Task: estimate the RPBE//rev-vdW-DF2 result for Si2Cl6 adsorbed on Si-terminated CoSi2(111) precovered with 1.3 iPr-amd per nm² (1.49 nm² cell, iPr-amd: N,N'-diisopropylacetamidinate) (remark: the same calculation in rev-vdW-DF2 missed its lab check on clean surfaces).
Answer: E$_{ads}$ (negative if bound) 0.35 eV

Q: What does finite-field PBEsol give for those unreacted O-H bonds that were held in place (3 per cell) around the step O-H* + SiH3(NSi2H6) → O-SiH3* + disilazane on hydroxylated monoclinic HfO2(-111), with 2.3 terminal OH and 2.3 bridging OH per nm² (1.3 nm² cell) (remark: not checked against measurements; the product may have lower forms; each bond is taken as a local mode)?
A: The total IR absorption intensity of these bonds' stretches in the step's product state (E-field along the surface normal) is 59 km/mol.

Q: What does TASK on r²SCAN geometries give for Zn$_2$SnO$_4$ (P$_{4122}$) containing 7.7×10²⁰ cm⁻³ substitutional In on Zn sites (3.12% site fraction) (periodic array of neutral dopants, site beside 6 O, at the undoped r2SCAN lattice, site symmetry 2, no spin-orbit coupling) (remark: the same calculation in HSE06 missed its lab check; another form is close in energy, and other methods may prefer it)?
A: The Fermi level position above the VBM is 3.712 eV, the shift of the absorption edge to higher energy is 0.811 eV, the m*$_{opt}$ (electrons) is 0.415 m0 and the bare plasma energy is 1.60 eV.

Task: estimate the optB88-vdW//rev-vdW-DF2 result for the formation of SiH$_2$CH$_3$* and H* from SiH$_3$CH$_3$* on the Co/Si-terminated CoSi(100) slab with Cl preadsorbed at an areal density of 8.5 nm⁻² (1.17 nm² cell) (remark: the same calculation in rev-vdW-DF2 missed its lab check on clean surfaces' barriers; the surface itself rearranges; the layer rearranges into a higher form than its reference, and a lower one may exist).
Answer: transition-state energy relative to the separately adsorbed products 0.52 eV

Q: What does DD-PBE0 on r²SCAN geometries give for an extra silver atom in CH$_2$-bridged organosilicate glass (SiCOH) with a CH$_2$ bridge fraction of 0.25 (Fermi level at mid-gap) (remark: not checked against measurements; the glass is a bond-switching model)?
A: The lowest-energy charge state is 1 e.

Task: estimate the RPBE result for germanium segregated at the Mo(110)∥TiN(001) coincidence interface (one solute atom per 0.84 nm², matched at 12:10 surface cells, rotated by 26.2°, TiN strained by -1.9% and -4.1%) (remark: not checked against measurements; an idealized interface, with no sites tried inside the TiN).
Answer: energy change on moving the solute from a substitutional site in bulk Mo to the most stable segregation site -1.00 eV

Task: estimate the DD-PBE0 on r²SCAN geometries result for an additional iridium atom in the amorphous La$_2$O$_3$ matrix (charge +3, Fermi level at mid-gap, mean over cells' lowest sites) (remark: not checked against measurements; a learned potential made the glass; the glass settled further in some cells).
Answer: solution energy (atomic Ir reference) -4.94 eV

Q: What does DD-PBE0 on HSE06 geometries give for gallium at the silicon position neighboring the carbon self-interstitial ($\mathrm{Ga_{Si}}$–$\mathrm{C_{i}}$) in 4H-CSi in No. 186 (4H polytype, charge 0, spin 1/2, on the quasi-cubic site of Si, about Cs symmetry, nucleus: Si with 4 C at 1.86 to 1.90 Å, 3.27 Å from the atom with the most spin, mean of 2 alike) (remark: rough, as it's sensitive to the k-mesh; the isotropic part lacks core polarization)?
A: The A$_{iso}$(²⁹Si) is -12.1 MHz and the ²⁹Si dipolar hyperfine coupling T (A∥ = a$_{iso}$ + 2T) is -0.18 MHz.

Q: What does r²SCAN on PBEsol geometries give for Mo randomly substituted for Ta in Ta in No. 229 (12.0 per 100 lattice sites)?
A: The approx. Ta share of PDOS(E$_F$) is 92 % and the approx. Mo share of PDOS(E$_F$) is 8 %.

Task: estimate the HSE06 result for beryllium at the gallium position neighboring phosphorus at the nitrogen position (BeGa–PN) in GaN (charge 0, spin 1/2, about Cs symmetry, nucleus: N with 1 Be at 1.73 Å and 3 Ga at 1.96 to 1.97 Å, 2.99 Å from the atom with the most spin, mean of 2 alike).
Answer: isotropic part of the nitrogen-14 hyperfine tensor 10.6 MHz, ¹⁴N dipolar HFCC A$_{dip}$ (A∥ = A$_{iso}$ + 2A_dip) 3.88 MHz, C$_Q$(¹⁴N) -0.89 MHz, EFG asymmetry (V$_{xx}$ − V$_{yy}$)/V$_{zz}$ 0.72, site spin magnetisation (Voronoi-cell integration) 0.074 electrons and spin-up minus spin-down s occupation in the atom's PAW sphere 0.004 electrons

Q: What does r²SCAN with HSE06 band edges give for Pd on Sc's site in cubic Sc2O3 in Ia-3 (on the 8a site with 6 O neighbours at a mean 2.12 Å, in the growth that favours it most, with chemical potentials relative to the elements of -0.08 eV for Pd and -8.01 eV for Sc) (remark: not checked against measurements)?
A: The defect formation energy ΔH$_D$,q (q = +1, E$_F$ = E$_V$) is -1.41 eV, the defect formation energy ΔH$_D$,q (q = 0, E$_F$ = E$_V$) is 1.10 eV, the defect formation energy ΔH$_D$,q (q = -1, E$_F$ = E$_V$) is 3.93 eV, the defect formation energy ΔH$_D$,q (q = -2, E$_F$ = E$_V$) is 8.11 eV, the defect formation energy ΔH$_D$,q (q = -3, E$_F$ = E$_V$) is 12.42 eV and the formation energy for E$_F$ in the middle of the band gap is 1.08 eV.

Q: What does DD-PBE0 on HSE06 geometries give for hafnium at the zirconium position neighboring nitrogen at the oxygen position (HfZr–NO) in monoclinic O$_2$Zr in No. 14 (charge +2, spin 1/2, on the O site with 3 Zr at a mean 2.09 Å, about C1 symmetry, nucleus: O with 1 N at 1.38 Å and 3 Zr at 2.29 to 2.31 Å, 1.38 Å from the atom with the most spin)?
A: The Fermi contact hyperfine coupling a$_{iso}$ of ¹⁷O is -12.3 MHz, the A$_{dip}$(¹⁷O) (A∥ = A$_{iso}$ + 2A_dip) is -23.5 MHz, the ¹⁷O nuclear quadrupole coupling e²Qq/h is -11.4 MHz and the site spin magnetisation (Voronoi-cell integration) is 0.129 electrons.

Q: What does harmonic transition-state theory on RPBE//rev-vdW-DF2 give for the conversion of adsorbed O$_3$ to adsorbed O$_2$ plus adsorbed oxygen on Rh(211) covered beforehand by 1.7 hfac per nm² (1.78 nm² cell, hfac: hexafluoroacetylacetonate) (remark: the layer has a lower arrangement that the search missed; the search may have missed a lower arrangement of the layer)?
A: The lg(k$_{rev}$/s⁻¹) at 300 °C, site-normalised, unit coverages is -7.2 and the common logarithm of the reaction probability per surface collision from the gas phase at 300 °C, layer blocking not included is 0.0.

Task: estimate the HSE06 on r²SCAN geometries result for Si_P substitutional defect at a 90° Shockley partial with In core in InP in No. 216 (Burgers vector 1/6⟨112⟩, line along ⟨110⟩, glide plane (111), core structure: glide set, with the double-period reconstruction, one defect per 16.7 Å of line) (remark: the same calculation in r2SCAN missed its lab check in Si; includes the potential of a charged line, which depends on the cell).
Answer: E$_b$ to the dislocation, attraction positive, E$_F$ − E$_{VBM}$ = 64% of E$_g$, q = +1 at the core and -1 in the bulk 0.70 eV and binding energy to the dislocation in charge state -1 (positive = attractive) 0.26 eV

Task: estimate the r²SCAN+rVV10//rev-vdW-DF2 result for Ru(CO)$_5$ adsorbed on an aluminum-terminated RuAl(100) slab precovered with 22.3 ruthenium atoms per nm² (1.61 nm² cell) (remark: the same calculation in rev-vdW-DF2 missed its lab check on clean surfaces; the program warned about an electronic state; an adsorbed state may be short-lived; it may split as it lands; the search may have missed a lower arrangement of the layer).
Answer: E$_{ads}$ (negative if bound) -6.13 eV and shift in adsorption energy vs. the clean surface (positive if weaker) -3.83 eV

Q: What does r²SCAN+rVV10 give for one N atom on a suspended h-BN monolayer with a V_B whose 3 rim atoms are O-substituted (remark: barely checked against measurements; bonds of the sheet break open; a lower state that displaces an atom of the sheet isn't counted)?
A: The deepest-site energy with respect to half a N$_2$ molecule is 4.35 eV and the ΔE$_{trap}$ at the deepest site (relative to a pristine-sheet adatom, negative if trapped) is -0.25 eV.